Computed values

gas-phase reaction of Rh(hfac)(CO) with CH3CH2I to give Rh(C2H5)(hfac)I(CO), hfac: hexafluoroacetylacetonate
functional: transition-state theory with Eckart tunneling on PW6B95-D3(BJ)//ωB97X-D3(BJ)
remark: the same calculation in ωB97M-V missed its lab check on rates; overstated, as the saddle lies below the reactants; may be far slower at low pressure; backside and radical paths weren't searched
log10(k∞/cm³ molecule⁻¹ s⁻¹) at 100 °C: -9.9
log10(k∞/cm³ molecule⁻¹ s⁻¹) at 200 °C: -10.9
log10(k∞/cm³ molecule⁻¹ s⁻¹) at 300 °C: -11.7
log10(k∞/cm³ molecule⁻¹ s⁻¹) at 400 °C: -12.2

aqueous cleavage of the Si-Si bond of SiH-Si at a corner of a ten-atom cage cut from silicon and capped with H, as on a (111) face (a cluster model of silicon) by water (helped by H3PO4), 3 additional explicit H₂O, etchant at 1 mol L⁻¹, associative reaction path
functional: B3LYP-D4/C-PCM
remark: this method missed its lab check
Gibbs free energy increase at 25 °C between the two points that define the ωB97M-V barrier: 188.3 kJ/mol

diamond cubic Si (Fd-3m), Sn on Si's site next to Te on Si's site, charge +1, spin 1/2, about C3v symmetry, nucleus: Si with 4 Si at 2.35 to 2.36 Å, 4.49 Å from the atom with the most spin, mean of 3 alike
functional: HSE06
remark: probably depends on the cell's size
spin density integrated over the atom's Voronoi cell: 0.002 electrons
atomic s spin population ρs (PAW sphere): 0.001 electrons

the reaction HCOOH* → CHOH* + O* on Ir(111) precovered with 2.5 Me-amd per nm², 1.61 nm² cell, Me-amd: N,N'-dimethylacetamidinate
functional: harmonic transition-state theory on rev-vdW-DF2
remark: this method missed its lab check on clean surfaces' barriers
log10(k1/s⁻¹), forward step, T = 200 °C: 0.6
log10(k1/s⁻¹), forward step, T = 300 °C: 2.4
log10(k1/s⁻¹), forward step, T = 400 °C: 3.6
log₁₀(k_−1/s⁻¹), reverse step, per site with θ = 1 for each reacting adsorbate, T = 300 °C: 7.7

Ru(C2H5)Cp(CO)2_ads → Ru(CH3CH)Cp(CO)2_ads + H_ads on Ru(10-15) precovered with 4.1 nm⁻² C2H5, 1.69 nm² of surface per periodic cell
functional: harmonic transition-state theory on optB88-vdW//rev-vdW-DF2
remark: the same calculation in rev-vdW-DF2 missed its lab check on clean surfaces' barriers; any barrier to entering the layer is left out; may be too fast, as any rise to the separated fragments isn't counted
log10 of the reactive uptake coefficient at 300 °C, excluding site blocking by the layer: 0.0

hydroxylated monoclinic HfO2(-111) (2.3 terminal and 2.3 bridging OH per nm²) with OH replaced by Br at 3.1 per nm², recoil ejection of Br from the surface, single trajectory, Br bonded to 2 Hf atoms of the slab and 0.29 Å lower than the highest atom, given 6.028 eV of kinetic energy along the outward normal, 1.31 nm² supercell, T = 0 K
functional: r²SCAN molecular dynamics
magnetic moment from the spin density inside the Br's atomic spheres at a simulation time of 14.8 fs: 0.00 Bohr magnetons
magnetic moment from the spin density inside the Br's atomic spheres at a simulation time of 28.3 fs: 0.00 Bohr magnetons
magnetic moment from the spin density inside the Br's atomic spheres at a simulation time of 44.8 fs: 0.00 Bohr magnetons
magnetic moment from the spin density inside the Br's atomic spheres at a simulation time of 62.8 fs: 0.00 Bohr magnetons
magnetic moment from the spin density inside the Br's atomic spheres at a simulation time of 83.8 fs: 0.00 Bohr magnetons
magnetic moment from the spin density inside the Br's atomic spheres at a simulation time of 106.3 fs: 0.00 Bohr magnetons

(101)-oriented alpha-cristobalite SiO2 with 4.9 Q3 Si-OH surface sites per nm², band of the rock of CH3 bonded to Al (mixed with the motion of the slab's own bonds; antisymmetric Al-O stretch of O bonded to two Al and C; the lower in wavenumber of 2 such; 6 modes per cell) at the reacting site after the step O-SiMe3* + [AlMe2(OiPr)]2 → O-Al2Me3(OiPr)2* + SiMe4 (earlier: SiMe3(NMe2) binds at O-H and loses NMe2 as HNMe2), cell covering 1.6 square nanometres
functional: GGA-PBEsol
remark: such values missed their lab check in r2SCAN+rVV10; the product may have lower forms; less sure, as it couples to atoms that were held
harmonic vibrational frequency (intensity-weighted average): 633 cm^-1

oxidative addition reaction RhCl3 + N2H4 → Rh(NH2)2Cl3 in the gas phase
functional: ωB97X-D3(BJ)
d(N–N) of the reacting bond in the second reactant: 1.42 Å
Mayer bond index of the reacting N–N bond of the second reactant: 1.08
q_Hirshfeld(N) at the reaction site in reactant 2: -0.23 e

an extra Fe atom in amorphous HfO2, charge +2, mean over cells
functional: r²SCAN
remark: a learned potential made the glass
Bader charge of iron (Fe) at the beginning of the diffusion hop: 1.39 e
N↑ − N↓ in the initial state of migration: 4 Bohr magnetons
distance from Fe to its nearest atom at the start of migration: 1.91 Å
network deformation energy of the glass in the initial configuration of the diffusion hop: 1.94 eV

clean α-Al2O3(0001) surface, Cl atom (bonded to Nb; Cl-Nb 2.37 Å) of intact adsorbed NbCl5, at a coverage of 0.73/nm²
functional: r²SCAN ΔSCF on r²SCAN+rVV10 geometries
remark: not checked against measurements; at best metastable, as a reacted form is lower; less sure, as electrons probably drifted into a level that the hole pulls down
Cl 2p3/2 CLS relative to gas-phase NbCl5 (Cl bonded to Nb, averaged over 5 atoms): -2.48 eV
final-state effect on the Cl 2p3/2 BE shift, referenced to Cl bonded to Nb in the gas-phase NbCl5 molecule (average of 5 such atoms): -1.20 eV

gaseous AlCl2(NMe2), name: dichloro(dimethylamido)aluminium
functional: binary-encounter-Bethe (BEB) theory on G0W0 levels//ωB97X-D3(BJ)
remark: this method missed its lab check
peak electron-impact total ionization cross section (TICS): 17.6 Å²

h-BN, magnesium–carbon complex (Mg_B–C_B), defect charge -1, spin quantum number S = 1/2, quasi-C1 symmetry, lattice fixed at experiment
functional: HSE06
remark: this charge is never the stable one
total spin population on the B atoms: 0.42 electrons
total spin population on the C atoms: 0.46 electrons
total spin population on the Mg atoms: 0.02 electrons
total spin population on the N atoms: 0.11 electrons